Calculated properties

We ran PBEsol on CuMo2NbRu2 (No. 99) (remark: without LO-TO splitting) and found that its highest Γ-point phonon frequency is 226 cm^-1.

When HfSnV (No. 139) is calculated with PBEsol (remark: without LO-TO splitting), the highest Γ-point phonon frequency is 276 cm^-1.